Calculated properties

Within DFT-LDA, Hg₂CdZnSeTe₃ (Pmm2) (remark: without LO-TO splitting) is found to have a highest zone-center phonon frequency of 186 cm⁻¹.
Within AM05, ZrAg5Sb (P4/mmm) is found to have a density of states within about 0.2 eV of the Fermi level of 0.656 states/eV per atom.
MoNa₂Br₆ (R3̄) (-3% uniaxial strain along [11-20]) was studied in rVV10, where its lowest optical phonon at the zone centre (negative if imaginary) equals 31.35 cm⁻¹.
Al₂LiNaO₄ (R3̄m) (2 + 2 superlattice) was studied in r2SCAN meta-GGA, where its density equals 3.546 g/cm³, its mean distance to the nearest neighbour equals 1.993 Å, its lattice constant a equals 2.829 Å, its lattice constant c equals 59.94 Å, its mean distance from Li to its 6 nearest neighbours equals 2.113 Å and its mean distance from Na to its 6 nearest neighbours equals 2.314 Å.
Within optB88-vdW, VCu (P21/m) (remark: doubtful) is found to have a mean Fermi velocity of 2.912 10⁵ m/s.
LiScNiSi (F-43m) (+2.4% biaxial strain in the (001) plane, other dimensions held) was studied in rev-vdW-DF2, where its energy relative to the unstrained cell equals 11.40 meV/atom and its mean in-plane stress, positive in tension equals 5.590 GPa.
Within HSE06 hybrid DFT, Co₂MoTa₃ (Fmm2) is found to have a calculated band gap of 0.00 eV.
GaN (gallium nitride) (P4₂/mnm) was studied in DFT-LDA, where its calculated smallest direct gap equals 1.944 eV. When GaN (P63mc) is measured, the band gap is 3.44 eV (direct).
Within SevenNet-l3i5 (machine-learned potential), In₃AuZr₄ (P4/mmm) is found to have a shear modulus (Hill average) of 25.45 GPa, a Young's modulus (Hill average) of 70.16 GPa, an elastic constant C11 of 125.3 GPa, an elastic constant C12 of 80.88 GPa, an elastic constant C13 of 89.20 GPa and an elastic constant C33 of 101.6 GPa.
Within PET-MAD-S 1.6 (machine-learned potential), Pb₅SnC₄Ge₂ (P1) is found to have a transverse speed of sound in a polycrystal of 2.081 km/s and an elastic Debye temperature of 246.1 K.
YNi2Al3 (P6/mmm) (on the lattice of YPd2Al3) was studied in r2SCAN meta-GGA, where its net magnetic moment equals 0.00 μB per atom.
Within HSE06 hybrid DFT, YBaTe₂ (P4/mmm) is found to have a density of states within about 0.2 eV of the Fermi level of 0.361 states/eV per atom and a mean Fermi velocity of 7.020 10⁵ m/s.
InBiNa₂S₄ (P2/m) was studied in r2SCAN meta-GGA (remark: without LO-TO splitting), where its highest zone-center phonon frequency equals 281 cm⁻¹.
Cd₂Ge₂PSbAs₂ (C2) was studied in DFT (PBEsol), where its elastic Debye temperature equals 253.3 K.
BiSbTe₂Br₂ (Pm) was studied in MACE-MPA-0+D3(BJ) (machine-learned potential), where its shear modulus (Hill average) equals 11.47 GPa, its Young's modulus (Hill average) equals 29.63 GPa and its Poisson's ratio (Hill average) equals 0.292.
Al₂GaLa₂Ge (P6̄m2) was studied in HSE06 hybrid DFT, where its density of states within about 0.2 eV of the Fermi level equals 0.365 states/eV per atom, its shear modulus (Hill average) equals 59.19 GPa, its Young's modulus (Hill average) equals 140.0 GPa, its elastic constant C11 equals 169.2 GPa, its elastic constant C12 equals 43.32 GPa and its elastic constant C13 equals 37.47 GPa.